DFT results

formula & case & method & remark & result \\
\hline
reaction Zr(N(CH3)2)3Cp(g) + 5/2 [AlCl3]2(g) + 15/2 H2(g) → ZrAl3(s) + 2 AlHCl2(g) + 3 CH3NCH2(g) + 5/2 C2H4(g) + 11 HCl(g) & - & RPBE//rev-vdW-DF2 & this method missed its lab check, putting depositions too far uphill & electronic reaction energy 16.18 eV; reaction free energy with each gas at 1 bar (200 °C) 9.94 eV; reaction free energy with each gas at 1 bar (300 °C) 8.71 eV; reaction free energy with each gas at 1 bar (400 °C) 7.49 eV \\
single H atom inserted into amorphous Ti$_{42}$C$_{17}$N$_{41}$ & in one cell, at the highest saddle of the easiest endless path, with nearby atoms N 1.30, Ti 1.83, Ti 2.10 Å away & r2SCAN meta-GGA & a learned potential made the glass & Bader charge of H -0.06 e; rough partial volume of H 1.5 Å³; largest displacement of a host atom (one of Ti) 0.18 Å \\